DFT results

Q: What does hybrid DFT (HSE06) give for InCuSe₂ [No. 115] (biaxially strained by -1.5% in the (001) plane)?
A: The calculated band gap is 0.74 eV.
Experiment gives unstrained InCuSe2 (phase not stated) a band gap of 0.98 eV (single crystal, 100 K, direct).

Q: What does hybrid DFT (HSE06) give for AuCsSe₃ [No. 15] (sheared by +3.6% between the [001] and [010] axes)?
A: The calculated band gap is 1.51 eV.

Q: What does DFT (r2SCAN) give for In₄Cu₂Ni [No. 166] (biaxially strained by +3% in the (0001) plane)?
A: The calculated band gap is 0.00 eV.

Q: What does r2SCAN+SOC give for AuGeP₂ [No. 122]?
A: The calculated band gap is 0.00 eV.

Task: estimate the evGW0@r2SCAN result for Ga₂AgCuO₄ [No. 10].
Answer: calculated band gap 2.01 eV

Task: estimate the hybrid DFT (HSE06) result for Ba6NaCd2In3 [Immm] (+2% biaxial strain in the (010) plane, other dimensions held).
Answer: calculated band gap 0.00 eV

Task: estimate the hybrid DFT (HSE06) result for ordered Hg₀.₇₅Zn₀.₂₅Te [No. 6] (under uniaxial strain of -3.6% in the [100] direction).
Answer: calculated band gap 0.54 eV

Q: What does hybrid DFT (HSE06) give for Ag₂SrBaS₂Se [No. 8] (pressure: 2 GPa)?
A: The calculated band gap is 1.89 eV.